Calculated properties

HISS gives a Si dangling bond (backed by two N and one O) near the interface of Si2N2O on Si(001) (3.4 Å into the amorphous Si2N2O from interface 2, total charge 0, reaction: Si-H + NH3 → Si-NH2 + H2) (remark: one path at one site in one model; the bonds that change differ from those named; not checked against measurements) a forward barrier of 2.66 eV, a reverse barrier of 1.17 eV and a reaction energy (final less initial state) of 1.49 eV.
RPBE predicts that a regular In-O bond near the interface of amorphous Al2O3 on amorphous InGaZn4O7 (2.0 Å into the amorphous InGaZn4O7 from interface 2, total charge 0, reaction: among the atoms of In-O + HF, a step that breaks In-O, Zn-F, Zn-O, Zn-O, O-H and Al-O and forms In-F, Zn-O, Zn-O, Zn-F, O-Al, Al-O and O-H) (remark: one path at one site in one model; a more direct path may be much lower; not checked against measurements) has a forward barrier of 0.21 eV and a reverse barrier of 0.56 eV.